{"formula": "trigonal SnHgBe2Te4", "sg": "P3m1", "xc": "PBEsol", "remark": "without LO-TO splitting", "highest optical phonon frequency at Γ [cm^-1]": 447}
{"formula": "orthorhombic LaAuZn2Ge", "sg": "Imm2", "xc": "N12-SX", "computed band gap [eV]": 0.00}
{"formula": "tetragonal Ag4SnSb", "sg": "P4/mmm", "xc": "PBEsol+SOC", "remark": "doubtful", "density of electronic states g(E) within roughly 0.2 eV on either side of the Fermi level [states/eV per atom]": 0.329}
{"formula": "monoclinic Pt2Cl5F3", "sg": "Cm", "xc": "HSE06", "cell volume per atom [Å³ per atom]": 19.9}
{"formula": "cubic SiSe2", "sg": "Pa-3", "xc": "r2SCAN", "lowest q = 0 optical phonon frequency ν_opt (minus sign if imaginary) [cm^-1]": 52.65}
{"formula": "orthorhombic NiAg3", "sg": "Pmmm", "xc": "EAM (force field)", "remark": "doubtful: it relaxed to a cell whose proportions differ from the given one's by over 8%", "B0 [GPa]": 116}
{"formula": "orthorhombic MoS3", "sg": "Imma", "xc": "PBEsol+DMFT", "highest long-lived on-site d-electron moment in the paramagnetic (PM) phase [μB]": 0.350, "maximum equal-time d-shell moment [μB]": 1.807, "quasiparticle mass enhancement": 1.249}
{"formula": "orthorhombic CsRbInBr5", "sg": "Pmmm", "xc": "SevenNet-l3i5 (machine-learned potential)", "highest phonon frequency at q = 0 for the cell used in the calculation [cm^-1]": 174.2}
{"formula": "orthorhombic InGa2P2Sb", "sg": "Imm2", "case": "uniaxially strained by -0.75% along [010]", "xc": "r2SCAN", "energy relative to the unstrained structure [meV per atom]": 0.464, "uniaxial stress (+ tensile, − compressive) [GPa]": -0.808}
{"formula": "orthorhombic Sc3GeTe2", "sg": "Immm", "xc": "HSE06", "cell volume per atom [Å³ per atom]": 23.8}
{"formula": "Mg2CaBN3", "sg": "P63/mmc", "case": "-1.5% biaxial strain in the (0001) plane", "xc": "PBEsol", "lowest q = 0 optical phonon frequency ν_opt (minus sign if imaginary) [cm^-1]": 45.78}
{"formula": "MgTaNi2", "sg": "Fm-3m", "xc": "PBEsol", "remark": "without LO-TO splitting", "highest optical phonon frequency at Γ [cm^-1]": 328}